Simulation summary

1. CuGa2Se4 (P-42m): r2SCAN principal EFG component Vzz at the Cu site 0.58 ×10²¹ V/m², Cu-site field-gradient asymmetry parameter 0.00, modulus of the copper nuclear quadrupole coupling e²Qq/h 3.09 MHz, position of the highest-frequency peak in the copper NQR spectrum 1.55 MHz, principal EFG component Vzz at the Ga site -0.75 ×10²¹ V/m², Ga-site field-gradient asymmetry parameter 0.24
2. monoclinic KMo₃O₆(PO₄)₂ (P2₁/m): r2SCAN+U principal EFG component Vzz at the K site 1.33 ×10²¹ V/m², K-site field-gradient asymmetry parameter 0.75, modulus of the potassium nuclear quadrupole coupling e²Qq/h 1.94 MHz, position of the highest-frequency peak in the potassium NQR spectrum 1.06 MHz
3. orthorhombic Ag₂GeSiS₄ (Pmn2₁): r2SCAN principal EFG component Vzz at the Ag site 4.47 ×10²¹ V/m², Ag-site field-gradient asymmetry parameter 0.85, principal EFG component Vzz at the Ge site -8.54 ×10²¹ V/m², Ge-site field-gradient asymmetry parameter 0.47, modulus of the germanium nuclear quadrupole coupling e²Qq/h 40.5 MHz, position of the highest-frequency peak in the germanium NQR spectrum 6.62 MHz
4. tetragonal Sr₃TiIrO₇ (I4mm): r2SCAN principal EFG component Vzz at the Ti site -0.48 ×10²¹ V/m², Ti-site field-gradient asymmetry parameter 0.00, modulus of the titanium nuclear quadrupole coupling e²Qq/h 2.90 MHz, position of the highest-frequency peak in the titanium NQR spectrum 0.621 MHz
5. CdInO(AsO4) (C2/c): r2SCAN principal EFG component Vzz at the As site 2.38 ×10²¹ V/m², As-site field-gradient asymmetry parameter 0.92, modulus of the arsenic nuclear quadrupole coupling e²Qq/h 17.9 MHz, position of the highest-frequency peak in the arsenic NQR spectrum 10.1 MHz
6. tetragonal IrBi₄ (I4₁/a): r2SCAN+rVV10 principal EFG component Vzz at the Bi site 9.76 ×10²¹ V/m², Bi-site field-gradient asymmetry parameter 0.59, modulus of the bismuth nuclear quadrupole coupling e²Qq/h 99.6 MHz, position of the highest-frequency peak in the bismuth NQR spectrum 16.1 MHz
7. tetragonal CaMgMnCl₆ (P4₂nm): r2SCAN+U principal EFG component Vzz at the Ca site -0.78 ×10²¹ V/m², Ca-site field-gradient asymmetry parameter 0.34, modulus of the calcium nuclear quadrupole coupling e²Qq/h 0.765 MHz, position of the highest-frequency peak in the calcium NQR spectrum 0.162 MHz, principal EFG component Vzz at the Mg site 0.43 ×10²¹ V/m², Mg-site field-gradient asymmetry parameter 0.65
8. orthorhombic CHCuN₇ (P2₁2₁2₁): r2SCAN+rVV10 principal EFG component Vzz at the Cu site -13.1 ×10²¹ V/m², Cu-site field-gradient asymmetry parameter 0.24, modulus of the copper nuclear quadrupole coupling e²Qq/h 69.9 MHz, position of the highest-frequency peak in the copper NQR spectrum 35.3 MHz, principal EFG component Vzz at the C site -2.01 ×10²¹ V/m², C-site field-gradient asymmetry parameter 0.58
9. triclinic C₁₃H₉CdN₅S₅ (P1̄): r2SCAN+rVV10 principal EFG component Vzz at the Cd site 3.08 ×10²¹ V/m², Cd-site field-gradient asymmetry parameter 0.52
10. hexagonal ScFe₃Si₂ (P6/mmm): r2SCAN principal EFG component Vzz at the Si site -5.31 ×10²¹ V/m², Si-site field-gradient asymmetry parameter 0.00
11. monoclinic magnesium metaphosphate (C2/c): r2SCAN principal EFG component Vzz at the Mg site -0.64 ×10²¹ V/m², Mg-site field-gradient asymmetry parameter 0.60, modulus of the magnesium nuclear quadrupole coupling e²Qq/h 3.09 MHz, position of the highest-frequency peak in the magnesium NQR spectrum 0.873 MHz, principal EFG component Vzz at the P site -7.69 ×10²¹ V/m², P-site field-gradient asymmetry parameter 0.29
12. orthorhombic Hf₂ZrFeCu₂Al₃ (Amm2): r2SCAN principal EFG component Vzz at the Hf site -13.7 ×10²¹ V/m², Hf-site field-gradient asymmetry parameter 0.27, modulus of the hafnium nuclear quadrupole coupling e²Qq/h 1113 MHz, position of the highest-frequency peak in the hafnium NQR spectrum 237 MHz, principal EFG component Vzz at the Zr site -5.01 ×10²¹ V/m², Zr-site field-gradient asymmetry parameter 0.05
13. orthorhombic LaIr₃Al₅ (Pnma): r2SCAN principal EFG component Vzz at the La site 7.55 ×10²¹ V/m², La-site field-gradient asymmetry parameter 0.90, modulus of the lanthanum nuclear quadrupole coupling e²Qq/h 37.6 MHz, position of the highest-frequency peak in the lanthanum NQR spectrum 7.36 MHz
14. trigonal V₄Sn₂CN (P3̄m1): r2SCAN principal EFG component Vzz at the Sn site -28.7 ×10²¹ V/m², Sn-site field-gradient asymmetry parameter 0.00, principal EFG component Vzz at the C site 0.09 ×10²¹ V/m², C-site field-gradient asymmetry parameter 0.00, principal EFG component Vzz at the N site -0.28 ×10²¹ V/m², N-site field-gradient asymmetry parameter 0.00
15. orthorhombic LaMg₅In₇ (Imm2): r2SCAN principal EFG component Vzz at the La site -1.92 ×10²¹ V/m², La-site field-gradient asymmetry parameter 0.17, modulus of the lanthanum nuclear quadrupole coupling e²Qq/h 9.57 MHz, position of the highest-frequency peak in the lanthanum NQR spectrum 2.04 MHz
16. Rb2Pu2TiSe6 (C2/m): r2SCAN+rVV10 principal EFG component Vzz at the Rb site -4.88 ×10²¹ V/m², Rb-site field-gradient asymmetry parameter 0.27, modulus of the rubidium nuclear quadrupole coupling e²Qq/h 15.7 MHz, position of the highest-frequency peak in the rubidium NQR spectrum 7.97 MHz, principal EFG component Vzz at the Ti site 0.97 ×10²¹ V/m², Ti-site field-gradient asymmetry parameter 0.92
17. tetragonal Y₂Rh₅Zn₂Sb (P4/mbm): r2SCAN principal EFG component Vzz at the Sb site 5.79 ×10²¹ V/m², Sb-site field-gradient asymmetry parameter 0.00, modulus of the antimony nuclear quadrupole coupling e²Qq/h 76.1 MHz, position of the highest-frequency peak in the antimony NQR spectrum 22.8 MHz
18. hexagonal Ca₃AuSn₃Bi₂ (P6̄2m): r2SCAN+rVV10 principal EFG component Vzz at the Bi site -65.0 ×10²¹ V/m², Bi-site field-gradient asymmetry parameter 0.00, modulus of the bismuth nuclear quadrupole coupling e²Qq/h 663 MHz, position of the highest-frequency peak in the bismuth NQR spectrum 111 MHz
19. Rh2GeSb (Pmc21): r2SCAN principal EFG component Vzz at the Ge site 12.8 ×10²¹ V/m², Ge-site field-gradient asymmetry parameter 0.57, modulus of the germanium nuclear quadrupole coupling e²Qq/h 60.5 MHz, position of the highest-frequency peak in the germanium NQR spectrum 9.81 MHz, principal EFG component Vzz at the Sb site -10.8 ×10²¹ V/m², Sb-site field-gradient asymmetry parameter 0.77
20. orthorhombic CaPt₅Si₂ (Immm): r2SCAN principal EFG component Vzz at the Ca site 1.96 ×10²¹ V/m², Ca-site field-gradient asymmetry parameter 0.37, modulus of the calcium nuclear quadrupole coupling e²Qq/h 1.93 MHz, position of the highest-frequency peak in the calcium NQR spectrum 0.408 MHz, principal EFG component Vzz at the Si site 3.81 ×10²¹ V/m², Si-site field-gradient asymmetry parameter 0.25
21. monoclinic BaAcBS₄ (P2₁/m): r2SCAN principal EFG component Vzz at the B site 0.41 ×10²¹ V/m², B-site field-gradient asymmetry parameter 0.89, modulus of the boron nuclear quadrupole coupling e²Qq/h 0.406 MHz, position of the highest-frequency peak in the boron NQR spectrum 0.228 MHz
22. monoclinic KZrSe₂F (P2₁/m): r2SCAN+rVV10 principal EFG component Vzz at the K site 1.14 ×10²¹ V/m², K-site field-gradient asymmetry parameter 0.13, modulus of the potassium nuclear quadrupole coupling e²Qq/h 1.67 MHz, position of the highest-frequency peak in the potassium NQR spectrum 0.836 MHz, principal EFG component Vzz at the Zr site -6.01 ×10²¹ V/m², Zr-site field-gradient asymmetry parameter 0.07
23. triclinic CaSn₄Se₆ (P1): r2SCAN+rVV10 principal EFG component Vzz at the Ca site 0.95 ×10²¹ V/m², Ca-site field-gradient asymmetry parameter 0.92, modulus of the calcium nuclear quadrupole coupling e²Qq/h 0.937 MHz, position of the highest-frequency peak in the calcium NQR spectrum 0.183 MHz
24. tetragonal YW₂Si₂C (P4/mmm): r2SCAN principal EFG component Vzz at the C site 2.84 ×10²¹ V/m², C-site field-gradient asymmetry parameter 0.00
25. Y2Mg3Pd4 (P-3m1): r2SCAN principal EFG component Vzz at the Y site 3.73 ×10²¹ V/m², Y-site field-gradient asymmetry parameter 0.00
26. orthorhombic CaCo₂Ga₅ (Immm): r2SCAN principal EFG component Vzz at the Ca site 2.12 ×10²¹ V/m², Ca-site field-gradient asymmetry parameter 0.33, modulus of the calcium nuclear quadrupole coupling e²Qq/h 2.09 MHz, position of the highest-frequency peak in the calcium NQR spectrum 0.443 MHz, principal EFG component Vzz at the Co site 0.80 ×10²¹ V/m², Co-site field-gradient asymmetry parameter 0.68
27. orthorhombic Ru₂PdAl₃ (Cmmm): r2SCAN principal EFG component Vzz at the Ru site -2.65 ×10²¹ V/m², Ru-site field-gradient asymmetry parameter 0.07, modulus of the ruthenium nuclear quadrupole coupling e²Qq/h 29.5 MHz, position of the highest-frequency peak in the ruthenium NQR spectrum 8.84 MHz, principal EFG component Vzz at the Pd site 7.73 ×10²¹ V/m², Pd-site field-gradient asymmetry parameter 0.21
28. monoclinic PbMgCd₂F₈ (P2/m): r2SCAN principal EFG component Vzz at the Pb site 19.1 ×10²¹ V/m², Pb-site field-gradient asymmetry parameter 0.06, principal EFG component Vzz at the Mg site 0.51 ×10²¹ V/m², Mg-site field-gradient asymmetry parameter 0.70, modulus of the magnesium nuclear quadrupole coupling e²Qq/h 2.47 MHz, position of the highest-frequency peak in the magnesium NQR spectrum 0.687 MHz
29. tetragonal MnPd₉Bi₂ (P4/mmm): r2SCAN principal EFG component Vzz at the Mn site 0.63 ×10²¹ V/m², Mn-site field-gradient asymmetry parameter 0.00, modulus of the manganese nuclear quadrupole coupling e²Qq/h 5.01 MHz, position of the highest-frequency peak in the manganese NQR spectrum 1.50 MHz, principal EFG component Vzz at the Bi site 3.34 ×10²¹ V/m², Bi-site field-gradient asymmetry parameter 0.00
30. trigonal CaHf₈S₁₆ (P3̄m1): r2SCAN+rVV10 principal EFG component Vzz at the Ca site -2.30 ×10²¹ V/m², Ca-site field-gradient asymmetry parameter 0.00, modulus of the calcium nuclear quadrupole coupling e²Qq/h 2.27 MHz, position of the highest-frequency peak in the calcium NQR spectrum 0.486 MHz
31. NiMnI4 (R-3m): r2SCAN+U+rVV10 principal EFG component Vzz at the Ni site 0.21 ×10²¹ V/m², Ni-site field-gradient asymmetry parameter 0.00, modulus of the nickel nuclear quadrupole coupling e²Qq/h 0.806 MHz, position of the highest-frequency peak in the nickel NQR spectrum 0.403 MHz, principal EFG component Vzz at the Mn site -0.50 ×10²¹ V/m², Mn-site field-gradient asymmetry parameter 0.00
32. LuCoGe (Pnma): r2SCAN principal EFG component Vzz at the Lu site -9.52 ×10²¹ V/m², Lu-site field-gradient asymmetry parameter 0.46, modulus of the lutetium nuclear quadrupole coupling e²Qq/h 804 MHz, position of the highest-frequency peak in the lutetium NQR spectrum 168 MHz, principal EFG component Vzz at the Co site -5.92 ×10²¹ V/m², Co-site field-gradient asymmetry parameter 0.69